DFT results

At the PBE level, rhombohedral BaSrTi2O6 (BST 50/50) (No. 166) (2/2 SL) shows a volume per atom of 12.6 Å^3/atom.